Simulation summary

| Formula | Case | Method | Remark | Result |
|---|---|---|---|---|
| the reaction NH2NH* → NHNH* + H* on Ru(0001) precovered with 11.8 O per nm² | 1.02 nm² cell | rev-vdW-DF2 | this method missed its lab check on clean surfaces' barriers | Ea from the adsorbed reactant 1.63 eV; Ea of the reverse step, with the products adsorbed apart as the reference 0.64 eV; transition-state energy relative to that on the clean surface, both referenced to the gas phase 1.05 eV |
| polar orthorhombic (Pca21) HfO2 | (011) film at +2% biaxial strain | LDA | not checked against measurements | average low-frequency dielectric constant at constant strain 23.0; static dielectric constant perpendicular to the film plane at constant strain 23.2; mean optical dielectric constant 5.15; static dielectric tensor component ε11 at fixed strain, with 1 along the long axis a 20.6; static dielectric constant along b at fixed strain 25.0; static dielectric constant along the polar c axis at fixed strain 23.3 |